DFT results

r2SCAN+rVV10 run on amorphous Al54K30B8Si8 oxide (remark: a learned potential made the glass) finished: mass density (ρ) = 2.395 g/cm^3, Young's modulus of elasticity = 51.4 GPa, ⟨CN_cation⟩ = 4.76, avg. bond length = 2.192 Å, formation energy E_f = -2.91 eV atom⁻¹
r2SCAN+rVV10 run on La₀.₅₁Ti₀.₃₅Lu₀.₁₄O₁.₆₇₅ glass (remark: a learned potential made the glass) finished: mass density (ρ) = 5.952 g/cm^3, Young's modulus of elasticity = 99.4 GPa, ⟨CN_cation⟩ = 6.36, avg. bond length = 2.296 Å, formation energy E_f = -3.65 eV atom⁻¹
a learned potential run on As₂₇Ge₁₈Se₂₈.₁Te₂₆.₉ glass finished: mass density (ρ) = 4.684 g/cm^3, total atom concentration = 31.40 atoms/nm³, mean coordination number = 2.667
r²SCAN run on B₃₉N₁₀W₅₁ glass (remark: a learned potential made the glass) finished: mass density (ρ) = 14.44 g/cm^3, mean coordination number = 10.0, avg. bond length = 2.495 Å, formation energy E_f = 0.0223 eV atom⁻¹
r2SCAN+rVV10 run on SiYBOxNy glass (Si:Y:B = 38:37:25, O:N = 70:30) (remark: a learned potential made the glass) finished: mass density (ρ) = 3.677 g/cm^3, Young's modulus of elasticity = 99.2 GPa, ⟨CN_cation⟩ = 4.70, avg. bond length = 1.989 Å, formation energy E_f = -2.63 eV atom⁻¹
r2SCAN+rVV10 run on SiBAlOxNy glass (Si:B:Al = 40:36:24, O:N = 70:30) (remark: a learned potential made the glass) finished: mass density (ρ) = 2.532 g/cm^3, Young's modulus of elasticity = 102 GPa, ⟨CN_cation⟩ = 3.67, avg. bond length = 1.636 Å, formation energy E_f = -2.23 eV atom⁻¹
r²SCAN run on glassy Ca₆₇P₁₃Zr₂₀ (remark: a learned potential made the glass) finished: mass density (ρ) = 2.354 g/cm^3, mean coordination number = 11.8, avg. bond length = 3.622 Å, formation energy E_f = -0.246 eV atom⁻¹
r2SCAN+rVV10 run on HfAlOxNy glass (Hf:Al = 91:9, O:N = 50:50) (remark: a learned potential made the glass) finished: mass density (ρ) = 9.685 g/cm^3, Young's modulus of elasticity = 171 GPa, ⟨CN_cation⟩ = 5.84, avg. bond length = 2.123 Å, formation energy E_f = -2.64 eV atom⁻¹
r²SCAN run on amorphous Co75Nb17Ta8 (remark: a learned potential made the glass) finished: mass density (ρ) = 9.856 g/cm^3, mean coordination number = 12.5, avg. bond length = 2.618 Å, formation energy E_f = 0.0652 eV atom⁻¹
r2SCAN+rVV10 run on Hf₀.₆₄Lu₀.₃₆O₁.₈₂ glass (remark: a learned potential made the glass) finished: mass density (ρ) = 9.459 g/cm^3, Young's modulus of elasticity = 139 GPa, ⟨CN_cation⟩ = 6.43, avg. bond length = 2.163 Å, formation energy E_f = -3.75 eV atom⁻¹
a learned potential run on Ge₃₆S₄₅Si₁₉ glass finished: mass density (ρ) = 2.755 g/cm^3, total atom concentration = 36.14 atoms/nm³, mean coordination number = 3.065
r2SCAN+rVV10 run on La₀.₅Ta₀.₅O₂ glass (remark: a learned potential made the glass) finished: mass density (ρ) = 7.261 g/cm^3, Young's modulus of elasticity = 88.1 GPa, ⟨CN_cation⟩ = 6.58, avg. bond length = 2.272 Å, formation energy E_f = -3.45 eV atom⁻¹
r2SCAN+rVV10 run on amorphous Hf95Al5 oxynitride with 50% N (remark: a learned potential made the glass) finished: mass density (ρ) = 9.738 g/cm^3, Young's modulus of elasticity = 166 GPa, ⟨CN_cation⟩ = 5.78, avg. bond length = 2.124 Å, formation energy E_f = -2.66 eV atom⁻¹
r²SCAN run on glassy Al₈Nb₁₄Zr₇₈ (remark: a learned potential made the glass) finished: mass density (ρ) = 6.511 g/cm^3, mean coordination number = 12.4, avg. bond length = 3.157 Å, formation energy E_f = 0.0563 eV atom⁻¹
r²SCAN run on glassy La₁₃Ni₂₆Ta₆₁ (remark: a learned potential made the glass) finished: mass density (ρ) = 12.80 g/cm^3, mean coordination number = 12.1, avg. bond length = 2.963 Å, formation energy E_f = 0.0628 eV atom⁻¹
r2SCAN+rVV10 run on Zr₀.₅₁Bi₀.₃Ti₀.₁₉O₁.₈₅ glass (remark: a learned potential made the glass) finished: mass density (ρ) = 6.291 g/cm^3, Young's modulus of elasticity = 97.4 GPa, ⟨CN_cation⟩ = 5.89, avg. bond length = 2.144 Å, formation energy E_f = -2.97 eV atom⁻¹
r2SCAN+rVV10 run on Ge₃₅Sb₃₂Te₃₃ glass (remark: a learned potential made the glass) finished: mass density (ρ) = 5.733 g/cm^3, Young's modulus of elasticity = 31.8 GPa, mean coordination number = 3.12, avg. bond length = 2.733 Å, formation energy E_f = 0.0924 eV atom⁻¹
r²SCAN run on amorphous Co58Fe25Hf17 (remark: a learned potential made the glass) finished: mass density (ρ) = 10.14 g/cm^3, mean coordination number = 12.5, avg. bond length = 2.632 Å, formation energy E_f = -0.0404 eV atom⁻¹
r2SCAN+rVV10 run on amorphous Si86B14 oxynitride with 19% N (remark: a learned potential made the glass) finished: mass density (ρ) = 2.274 g/cm^3, Young's modulus of elasticity = 82.1 GPa, ⟨CN_cation⟩ = 3.81, avg. bond length = 1.621 Å, formation energy E_f = -2.47 eV atom⁻¹
r²SCAN run on glassy B₂₁Co₇₃Ta₆ (remark: a learned potential made the glass) finished: mass density (ρ) = 9.248 g/cm^3, mean coordination number = 12.1, avg. bond length = 2.423 Å, formation energy E_f = -0.00293 eV atom⁻¹
a learned potential run on As₂₄Ge₁₁.₅Se₅₄.₅Si₁₀ glass finished: mass density (ρ) = 3.904 g/cm^3, total atom concentration = 32.57 atoms/nm³, mean coordination number = 2.678
r²SCAN run on glassy Ca₁₇Mo₈Ti₆₉W₆ (remark: a learned potential made the glass) finished: mass density (ρ) = 4.686 g/cm^3, mean coordination number = 12.0, avg. bond length = 3.035 Å, formation energy E_f = 0.254 eV atom⁻¹
a learned potential run on S₅₆Sb₂₄Si₂₀ glass finished: mass density (ρ) = 2.839 g/cm^3, total atom concentration = 32.39 atoms/nm³, mean coordination number = 2.68
r2SCAN+rVV10 run on Ta₀.₅Ti₀.₃₈Bi₀.₁₂O₂.₁₉ glass (remark: a learned potential made the glass) finished: mass density (ρ) = 6.573 g/cm^3, Young's modulus of elasticity = 91.1 GPa, ⟨CN_cation⟩ = 5.62, avg. bond length = 1.994 Å, formation energy E_f = -2.97 eV atom⁻¹
r2SCAN+rVV10 run on Ge₃₁Se₁₂Te₅₇ glass (remark: a learned potential made the glass) finished: mass density (ρ) = 5.224 g/cm^3, Young's modulus of elasticity = 21.0 GPa, mean coordination number = 2.67, avg. bond length = 2.622 Å, formation energy E_f = 0.00925 eV atom⁻¹
r²SCAN run on Mo₀.₆B₀.₄ glass (remark: a learned potential made the glass) finished: mass density (ρ) = 8.608 g/cm^3, mean coordination number = 11.7, avg. bond length = 2.559 Å, formation energy E_f = -0.0905 eV atom⁻¹
r²SCAN run on glassy B₁₀Fe₈₅P₅ (remark: a learned potential made the glass) finished: mass density (ρ) = 7.335 g/cm^3, mean coordination number = 12.3, avg. bond length = 2.530 Å, formation energy E_f = 0.0281 eV atom⁻¹
r2SCAN+rVV10 run on P₅S₄₄Se₅₁ glass (remark: a learned potential made the glass) finished: mass density (ρ) = 3.190 g/cm^3, Young's modulus of elasticity = 11.4 GPa, mean coordination number = 2.05, avg. bond length = 2.219 Å, formation energy E_f = 0.0784 eV atom⁻¹
r2SCAN+rVV10 run on Ge₁₁Sb₁₁Se₆₆Te₁₂ glass (remark: a learned potential made the glass) finished: mass density (ρ) = 4.750 g/cm^3, Young's modulus of elasticity = 17.1 GPa, mean coordination number = 2.40, avg. bond length = 2.503 Å, formation energy E_f = -0.0823 eV atom⁻¹
r2SCAN+rVV10 run on Ta₀.₇₄Bi₀.₂₆O₂.₂₄ glass (remark: a learned potential made the glass) finished: mass density (ρ) = 8.017 g/cm^3, Young's modulus of elasticity = 84.6 GPa, ⟨CN_cation⟩ = 5.72, avg. bond length = 2.059 Å, formation energy E_f = -2.71 eV atom⁻¹
r2SCAN+rVV10 run on amorphous As20Se50S30 (remark: a learned potential made the glass) finished: mass density (ρ) = 3.690 g/cm^3, Young's modulus of elasticity = 12.5 GPa, mean coordination number = 2.20, avg. bond length = 2.317 Å, formation energy E_f = 0.0334 eV atom⁻¹
r2SCAN+rVV10 run on Ge₅P₁₄S₃₆Te₄₅ glass (remark: a learned potential made the glass) finished: mass density (ρ) = 4.190 g/cm^3, Young's modulus of elasticity = 18.2 GPa, mean coordination number = 2.34, avg. bond length = 2.446 Å, formation energy E_f = -0.0150 eV atom⁻¹